{"formula": "Cu", "sg": "Fm-3m", "case": "Ta-Ta pair (Ta on Cu's site), 108-site supercell, 2.68 Å apart, on lattice sites 2.53 Å apart, sharing 4 host neighbours", "xc": "RPBE on rescaled r2SCAN geometries", "remark": "the same calculation in r2SCAN missed its lab check on indium's pairs in Cu and Ag; the interaction reaches far, so further shells and periodic images may matter", "Eb (positive if bound) [eV]": 0.301}
{"formula": "Ru", "sg": "P63/mmc", "case": "H-O pair (interstitial H and interstitial O), 96-site supercell", "xc": "r2SCAN", "remark": "not checked against measurements", "binding energy (most stable structure identified, positive for attraction and negative for repulsion) [eV]": -0.004}